Simulation summary

[r²SCAN on HSE06 geometries] c-BN, defect pair of a H interstitial defect and a C-on-B substitution, charge +1, spin 1/2, about C3v symmetry, nucleus: N with 4 B at 1.53 to 1.57 Å, 3.69 Å from the atom with the most spin, mean of 3 alike: ¹⁴N NQCC = 0.14 MHz, spin-up minus spin-down electron count in the atom's Voronoi cell = 0.008 electrons
[r2SCAN] rutile TiO2 (space group P42/mnm, #136), Ti-site vacancy, spin state with total moment 1 μB for defect charge -3 and 0 μB for defect charge -4 (remark: one charge is never the lowest (negative U); one charge would lose its carrier to a band; depends on the cell's size): mass-weighted structural difference ΔQ = (Σ mi ΔR_i²)^½ between charge states -3 and -4 = 2.49 amu^½ Å, maximum atomic displacement between charge states -3 and -4 = 0.20 Å
[rev-vdW-DF2//r²SCAN+rVV10] bare bixbyite Y2O3(111), reaction Y* + SnCl4(g) → [1 Sn in Y's place, with 1 Cl adsorbed]* + YCl3(g) at a top Y atom (originally bonded to 5 O), 1.94 nm² cell (remark: not checked against measurements): ΔE of the conversion reaction = -0.38 eV
[r2SCAN] F on O's site in amorphous Ga2O3, at an O site originally bonded to Ga at 1.86 Å, Ga at 1.89 Å, Ga at 1.96 Å (remark: a learned potential made the glass; not checked against measurements; one site in one model): Fermi level, counted upwards from the conduction band minimum, at which the ion takes two electrons and parts into a neutral O vacancy and a distant ion (charge +1) = 0.28 eV
[HSE06 on r²SCAN geometries] amorphous In-Ga-Zn oxide (In:Ga:Zn = 5:1:3), O atom (bonded to 1 Ga and 2 Zn; 1.67 Å from the defect) at interstitial H (charge -1; as a hydroxyl; nearest metals Zn at 2.3 Å, Zn at 2.4 Å, In at 2.5 Å, Zn at 2.7 Å and Ga at 2.8 Å) (remark: such values missed their lab check; a learned potential made the glass; the structure isn't a minimum in HSE06; it may ionize in a larger cell; metals trap two of the electrons, and in HSE06 such forms are almost never as stable as charge +1; includes a lasting rearrangement of the glass): ¹⁷O quadrupolar coupling constant C_Q = 3.83 MHz
[rev-vdW-DF2] adsorbed NH2 on Ru(0001) with preadsorbed Cl at 5.9 atoms/nm², supercell area of 1.02 nm² (remark: this method missed its lab check on clean surfaces): formation energy referenced to gas-phase NH3 and H2 = -0.51 eV, shift in adsorption energy vs. the clean surface (positive if weaker) = 0.24 eV
[HSE06] 4H-SiC (space group P63mc), Si on C's site next to Si on C's site, 4H polytype, charge +1, spin 1/2, on the hexagonal site of C and the hexagonal site of C, about Cs symmetry, nucleus: Si with 2 C at 1.81 Å and 2 Si at 2.17 Å, 2.17 Å from the atom with the most spin (remark: the isotropic part lacks core polarization): Si-29 contact hyperfine constant = -23.9 MHz, axial component b of the ²⁹Si hyperfine tensor (A∥ = a + 2b) = -24.3 MHz
[r2SCAN] ZrN (space group Fm-3m), Cr migration by the interstitial mechanism (remark: not checked against measurements): migration barrier in all three dimensions = 0.61 eV, solution energy at the highest saddle point, relative to bulk Cr = 8.39 eV
[r²SCAN ΔSCF on r²SCAN+rVV10 geometries] bare θ-TaN(0001), ending in Ta, C atom (in C2H3O; bonded to O and C, and to 3 Ta of the surface) of reacted acetic acid (split into C2H3O (on Ta), O (on Ta) and H (on Ta)), θ = 1.12 nm⁻² (remark: its lab check passed, but had no case like this; the surface is metastable, as it has a lower form; other products may be lower): BE(C 1s) relative to the Fermi edge with single-line experimental calibration = 284.87 eV
[rev-vdW-DF2] H-capped Si(111) (every first-layer Si bearing a single H), ordered monolayer of the alkene C13H24 (Si-H* + R-CH=CH2 → Si-CH2CH2R*, R = undec-10-enyl), surface density 3.13 molecules per nm², 2 in each cell (remark: not checked against measurements): SAM formation energy per molecule vs the unfunctionalized surface and gas-phase precursor (negative if exothermic) = -2.16 eV, areal reaction energy ΔE/A (uncoated surface and gas as reference, ΔE < 0 favorable) = -6.7 eV/nm²
[rev-vdW-DF2] α-cristobalite SiO2(101) with 4.9 single silanols per nm², band of the bend of OH bonded to Hf and Si (one mode per cell) at the reacting site after the step O-HfCl3* + HCOOH → O-HfCl2(O2CH)* + HCl (earlier: HfCl4 binds at O-H and loses Cl as HCl), 1.6 nm² cell (remark: such values missed their lab check in r2SCAN+rVV10; the product may have lower forms): harmonic vibrational wavenumber ν̃ = 1105 cm^-1
[r2SCAN] amorphous oxide of In and Ga in the atomic ratio 1:5, Ga atom (bonded to 4 O; 3.30 Å from the defect) at an O vacancy (charge +2; the missing O was bonded to 1 In and 2 Ga; nearest metals Ga at 2.1 Å, Ga at 2.3 Å, In at 2.4 Å, Ga at 3.1 Å and Ga at 3.2 Å) (remark: such values missed their lab check; a learned potential made the glass; includes a lasting rearrangement of the glass; the sign means little, as η is near 1): C_Q(⁷¹Ga) = -18.7 MHz, asymmetry parameter of the nuclear quadrupole interaction = 0.91
[DD-RSH-CAM] Al7BN8 (space group Cm), Co on Al's site, an ordered alloy, on the 4b site with 4 N neighbours at a mean 1.90 Å (remark: this method missed its lab check on levels): no-phonon line energy for electron trapping by the defect in charge state 0 = 3.58 eV, lattice reorganization energy λ (e⁻ capture, initial q = 0) = 0.79 eV, ⟨ħω⟩ (e⁻ capture, initial q = 0) = 92 meV, lower limit of the Huang-Rhys parameter for electron capture at q = 0 = 8.6, classical nonradiative multiphonon (NMP) barrier for electron capture in charge state 0 = 2.48 eV, vertical emission energy for radiative electron capture by the 0 state = 2.79 eV
[r²SCAN on r²SCAN+rVV10 geometries] bare α-Al2O3(0001), C atom (bonded to 3 H and C) of intact adsorbed HNEtMe, coverage 0.73 per nm²: net Bader charge of the carbon atom in the ground state = -0.02 e, Q_Bader of C (final state, incl. core-hole charge) = -1.13 e, increase in the adsorbate's Bader electron population with the core hole (an overestimate of the charge transfer) = 0.07
[r²SCAN on r²SCAN+rVV10 geometries] bare TiN(100) surface, surface Ti atom (bonded to 5 N, and to Br of the adsorbate; 0.1 Å above the adsorbate-free surface's top heavy atom; one of 2 alike) beside reacted Br2 (split into 2 × Br (on Ti)), θ = 0.86 nm⁻² (remark: other products may be lower): net Bader charge of the titanium atom in the ground state = 1.91 e, Q_Bader of Ti (final state, incl. core-hole charge) = 1.53 e
[r²SCAN+rVV10//rev-vdW-DF2] HCOOH adsorbed on Mo(110) precovered with 5.3 I per nm², 1.12 nm² cell (remark: the same calculation in rev-vdW-DF2 missed its lab check on clean surfaces): surface binding energy of the adsorbate, Eb (negative if bound) = -1.09 eV, shift in adsorption energy vs. the clean surface (positive if weaker) = 0.85 eV
[r2SCAN] fcc Ir Σ5(001) twist GB with Co solute, 1.35 solute atoms/nm² (remark: this method missed its lab check): segregation energy at the most stable site, relative to the most stable site in bulk Ir (negative = bound) = -0.15 eV
[ωB97X-D3(BJ)] gas-phase ligand exchange MoOF4 + Al(N(CH3)2)3 → MoO(N(CH3)2)F3 + Al(N(CH3)2)2F: length of the reacting Mo–F bond in the first reactant = 1.84 Å, Mayer bond order of the reacting Mo-F bond in the first reactant = 0.90, q(Mo) (Hirshfeld, reactant 1) = 1.13 e, bond distance d(Al–N) (reactant 2, reacting bond) = 1.78 Å, Mayer bond order of the reacting Al-N bond in the second reactant = 1.11, Hirshfeld partial charge on the Al atom of the second reactant = 0.58 e
[PBE0-D3(BJ)/SMD//B3LYP-D4] aqueous cleavage of the Si-Si bond of SiH2-Si on an edge of a ten-atom cage cut from silicon and capped with H, as on a (100) face (a cluster model of silicon) by acid hydrolysis with H3O⁺, adduct-free direct pathway, 1 M etchant, 3 added explicit waters (remark: this method missed its lab check; probably too high, as the hydronium must stay beside the bond): G_rel of the reactant complex (RC) at 25 °C, with the infinitely separated reactants set to zero = 30.4 kJ mol⁻¹, ΔG‡ relative to separated reactants (Si-O forming, Si-Si breaking, 2 H transfers, 25 °C) = 170.8 kJ mol⁻¹, ΔGPC relative to isolated reactants (T = 25 °C) = 22.6 kJ mol⁻¹
[LC-ωPBE-D3(BJ)/SMD//B3LYP-D4] the aqueous cleavage of the Si-O bond of Si(OH)2F-OSi(OH)3 (a cluster model of SiO2) by HF2⁻, 1 further explicit water, etchant at 1 mol/L, associative path (remark: this method missed its lab check; with so few waters the barrier may be far off): effective activation Gibbs energy at 25 °C (maximum rise above the lowest preceding minimum, reactants included) = 40.7 kJ mol⁻¹, log10 of the Eyring rate constant per bond (s⁻¹) at 25 °C and 1 M etchant = 5.7
[TASK on r²SCAN geometries] AlSb (F-43m) with Cd on 1.56% of the Al sites (2.7×10²⁰ cm⁻³), periodic array of neutral dopants, at the undoped r2SCAN+rVV10 lattice, no spin-orbit coupling (remark: the same calculation in HSE06 missed its lab check): optical effective mass of the undoped host at the same hole concentration in the rigid-band approximation = 0.394 mₑ, rigid-band unscreened plasma energy of the pristine host at equal hole density = 0.967 eV
[PBE0-D3(BJ)/SMD//B3LYP-D4] aqueous oxidation of the Si-H bond of Si(GeH3)3-H (a SiGe cluster model) by H2O2 with F⁻, 3 extra explicit H2O, preassociated etchant at 1 mol/L, multistep oxidation (remark: this method missed its lab check; the change with temperature is unreliable): log10 of the Eyring rate constant per bond (s⁻¹) at 80 °C and 1 M preassociated etchant = -6.1
[r2SCAN] one bromine atom introduced into the amorphous WN structure, ensemble average over cells, strongest binding site half occupied when equilibrated with ideal Br2 gas (remark: not checked against measurements; a site's energy may be too low, if the glass itself settled; a most stable site has a host atom moved to another place, and a lower one may have been missed; the glass itself settled at a site, which makes this unsure; a learned potential made the glass): common logarithm of the gas pressure p (bar) at 25 °C = 25.9, common logarithm of the gas pressure p (bar) at 100 °C = 22.6, common logarithm of the gas pressure p (bar) at 400 °C = 16.7
[r2SCAN] amorphous oxide of In and Zn in the atomic ratio 1:1, O atom (bonded to 2 In and 2 Zn; 3.53 Å from the defect) at an O vacancy with one H 3.6 Å away (charge -1; as H on metal; the missing O was bonded to 1 In and 3 Zn; the metals nearest to the vacant site are In at 2.0 Å, Zn at 2.1 Å, In at 2.4 Å, In at 2.6 Å and Zn at 3.1 Å) (remark: such values missed their lab check; a learned potential made the glass; it may ionize in a larger cell; metals trap two of the electrons, and in HSE06 such forms are almost never as stable as charge +1): ¹⁷O quadrupolar coupling constant C_Q = 2.14 MHz, asymmetry parameter of the nuclear quadrupole interaction = 0.09
[HSE06 on r²SCAN geometries] amorphous oxide of Ga and Zn in the atomic ratio 1:5, O atom (neighbours Ga at 1.85 Å (which has 3 O), Ga at 1.93 Å (5 O), Zn at 2.10 Å (4 O), Zn at 2.20 Å (4 O); 2.34 Å from the defect) at an O vacancy with one H 2.4 Å away (charge 0; as H on metal; the missing O was bonded to 1 Ga and 3 Zn; the metals nearest to the vacant site are Ga at 1.7 Å, Zn at 2.1 Å, Zn at 2.1 Å, Zn at 2.5 Å and Ga at 3.2 Å) (remark: a learned potential made the glass; this form is never the stable one in HSE06): s-projected atomic spin population (PAW sphere) = 0.007 electrons, p component of the local spin magnetization in the PAW sphere = 0.064 electrons
[optB88-vdW//rev-vdW-DF2] bond-breaking step that turns adsorbed HCO into adsorbed CO plus hydrogen adatom on Al/Ru-terminated RuAl(110) (remark: the same calculation in rev-vdW-DF2 missed its lab check): forward activation barrier from the adsorbed reactant = 0.57 eV
[rev-vdW-DF2] a bilayer of ZrSSe (S-Zr-Se from the bottom) on ZrSSe (Se-Zr-S from the bottom) in AcB AcB stacking, sites lettered from the bottom, anions in capitals (remark: not checked against measurements): VB edge position relative to E_vac on the upper side = -5.991 eV, EC − E_vac,top = -5.434 eV
[LAK on r²SCAN geometries] amorphous oxide of In and Zn in the atomic ratio 2:1, O atom (bonded to 3 In and 1 Zn; 3.78 Å from the defect) at interstitial H (charge +1; as a hydroxyl; nearest metals In at 2.6 Å, In at 2.7 Å, In at 2.7 Å, Zn at 2.8 Å and In at 2.9 Å) (remark: such values missed their lab check; a learned potential made the glass; includes a lasting rearrangement of the glass): ¹⁷O quadrupolar coupling constant C_Q = 3.49 MHz
[HSE06 ΔSCF on r²SCAN geometries] amorphous In-Ga-Zn-O (In:Ga:Zn = 2:1:2), O atom (of a hydroxyl; neighbours Zn at 2.07 Å (which has 4 O), In at 2.13 Å (6 O), In at 2.19 Å (5 O); H at 0.998 Å; 1.0 Å from the defect) at interstitial H (charge +1; as a hydroxyl; nearest metals Zn at 2.4 Å, Zn at 2.4 Å, In at 2.5 Å, In at 2.6 Å and Ga at 2.7 Å) (remark: a learned potential made the glass; without the cell's charged background, about 0.2 eV higher per unit of positive charge): O 1s core-level shift (CLS) from the mean O binding energy in the pristine film = 1.67 eV
[rev-vdW-DF2] bare AlN(10-10), ordered monolayer of the thiol C12H10S (R-SH → RS* + H*, R = biphenyl-4-yl, H* on a surface anion), 3.24 molecules per nm², 1 per cell (remark: this kind of calculation missed its lab check; such changes were mostly too negative): WF shift vs. uncoated substrate (flat-band vacuum-level step) = -0.48 eV
[r²SCAN-D4/SMD//B3LYP-D4] SiF3-CH2OH cluster (modelling a low-k film, as deposited or after a plasma) undergoing Si-C bond cleavage by HF in water, plus 3 explicit H2O, etchant conc. 1 M, proceeding associatively (remark: this method missed its lab check; the change with temperature is unreliable): log10 of the Eyring rate constant per bond (s⁻¹) at 80 °C and 1 M etchant = -3.8
[B2GP-PLYP-D3(BJ)//ωB97X-D3(BJ)] the gas-phase dissociative ionization e⁻ + Cu(OH)(iPr-amd) → Cu(OH) + iPr-amd⁺ (rearranged) + 2 e⁻, iPr-amd: N,N'-diisopropylacetamidinato (remark: not checked against measurements): thermochemical threshold at 0 K = 7.74 eV